## conversion of adsorbed Al(CH3)2Cl2 and adsorbed ScCl2 into adsorbed Al(CH3)Cl2 and adsorbed Sc(CH3)Cl2 on Al/Sc-terminated Al3Sc(111)
harmonic transition-state theory on rev-vdW-DF2 results
remark: this method missed its lab check on barriers; the saddle is only one stage's, and another may be higher; DFT didn't follow the whole path
200 °C forward rate constant per site at unit coverages, log10(k/s⁻¹): 3.3
300 °C forward rate constant per site at unit coverages, log10(k/s⁻¹): 5.1
400 °C forward rate constant per site at unit coverages, log10(k/s⁻¹): 6.3
lg(k_rev/s⁻¹) at 300 °C, site-normalised, unit coverages: 2.0

## methylated a-SiO2 (SiOCH model) with 2.8 Si-CH3 and 1.4 OH per nm², reaction C2F3O2* + H* → CF3COOH at a full inhibitor layer of CF3COOH (bound by CF3COOH + OH* → C2O2F3* + H2O; 0.7 per nm²), 1.45 nm² periodic slab model
r²SCAN+rVV10 results
remark: this method missed its lab check on layers' densities and losses; from a constrained structure, not a true saddle; one patch of a glass that a learned potential made; the products lie above the transition state; the saddle may be that of another motion; the slab may have a lower form
reaction barrier: 3.95 eV

## amorphous indium gallium zinc oxide with an atomic ratio of In:Ga:Zn = 2:1:2, O atom (bonded to 3 In and 1 Zn; 2.68 Å from the defect) at interstitial H (charge -1; as H on metal; nearest metals In at 1.9 Å, In at 2.0 Å, Zn at 3.1 Å, Zn at 3.2 Å and In at 3.3 Å)
r2SCAN meta-GGA results
remark: not checked against measurements; a learned potential made the glass; the structure isn't a minimum in HSE06; usually not the lowest form at this charge; without the cell's charged background, about 0.2 eV higher per unit of positive charge; with the core hole its sign may differ
initial-state O 1s core-level shift (CLS) from the mean O binding energy in the defect-free film: -0.11 eV
initial-state contribution to the O 1s binding energy shift, referenced to the same atom with no defect present: -0.03 eV

## an O vacancy in amorphous Ga2O3, 180-atom sample no. 7
HSE06 + transition-state theory with r²SCAN prefactors results
remark: a learned potential made the glass; not checked against measurements; corrected for the glass's own relaxation
log10 D (cm²/s) at 100 °C, q = +2: -21.9
log10 D (cm²/s) at 200 °C, q = +2: -17.5
log10 D (cm²/s) at 300 °C, q = +2: -14.6
log10 D (cm²/s) at 400 °C, q = +2: -12.6